Simulation summary

compound & symmetry & system & functional & remark & result & experimental value \\
\hline
cubic Na$_2$S & - & - & hybrid DFT (HSE06) & - & calculated band-gap energy 3.54 eV & - \\
InAlP$_2$ & P$\bar{4}$m2, no. 115 & on the lattice of GaAlP2 & AM05 & - & electron band mass 0.33 m0 & - \\
YScGa$_2$N$_4$ & P4mm, no. 99 & - & GW (G0W0@PBE) & - & calculated band-gap energy 1.34 eV & - \\
zinc-blende BeSe & - & at 4 GPa & GW (G0W0@PBE) & - & calculated band-gap energy 3.62 eV & BeSe (F-43m) at ambient pressure: band gap 4.0 eV \\
HfTiN$_2$ & P4/nmm, no. 129 & - & DFT-PBEsol & - & C33 577.0 GPa; C44 138.2 GPa; ν$_{VRH}$ 0.237; longitudinal wave speed c$_L$ in a polycrystal 7.120 km s⁻¹; polycrystalline transverse sound velocity 4.177 km s⁻¹; elastic-constant Debye temperature T$_D$ 629.8 K & - \\
MgZnO$_2$ & P4/mmm, no. 123 & -1.2% biaxial strain in the (001) plane & PW91 & doubtful & direction-averaged hole mass m$_h$ (harmonic mean) 0.943 m0 & - \\
YGaN$_2$ & P3m1, no. 156 & -2.25% biaxial strain in the (11-20) plane, other dimensions held & mBJ & - & electron band mass 0.24 m0 & - \\
NbGa3 & I4/mmm & +0.75% biaxial strain in the (001) plane & DFT (r2SCAN) & - & bulk resistivity × MFP, c direction 44.02 10⁻¹⁶ Ω m²; energy relative to the unstrained structure 1.852 meV/atom; mean in-plane normal stress in the tension-positive convention 2.482 GPa & - \\
InBP2 & P3m1 & - & DFT (LDA) & - & average DOS within approximately ±0.2 eV of the Fermi level 0.137 states/eV per atom & - \\
In$_2$GaAsSb$_2$ & I$\bar{4}$m2, no. 119 & - & r2SCAN+rVV10 & doubtful: it includes the strain energy of another functional's geometry & enthalpy of formation -0.23 eV/atom & - \\
AuPd$_2$In & P$\bar{3}$m1, no. 164 & - & DFT-PBEsol & without LO-TO splitting & highest phonon wavenumber at q = 0 (without LO–TO splitting) 219 cm-1 & - \\
YB6 & Pm-3m & +1.5% biaxial strain in the (001) plane & DFT (r2SCAN) & - & calculated band-gap energy 0.00 eV & - \\
6H-SiC & P63mc & -0.8% uniaxial strain along [0001] & DFT-PBEsol & - & unit-cell edge length a 3.083 angstrom; lattice constant c 14.99 angstrom; D$_{calc}$ 3.237 g/cc; average nearest-neighbor distance 1.881 angstrom; distance from carbon to the closest atom in its first coordination shell 1.879 angstrom; largest C–ligand distance in the first coordination shell 1.886 angstrom & unstrained SiC (6H, P63mc): density 3.21 g/cm³; unstrained SiC (α, P63mc): a = 3.082, c = 15.12 Å (298 K) \\
w-BN & P63mc & at 7.5 GPa & DFT-PBEsol & - & ΔV/V -1.863 % & - \\
Cu & - & - & DFT (LDA) & - & elastic-constant Debye temperature T$_D$ 406.7 K & Debye temperature 310 K (fcc, 298 K) \\
IrAsSe & P213 & - & DFT-PBEsol & - & calculated minimum direct band gap 1.771 eV & - \\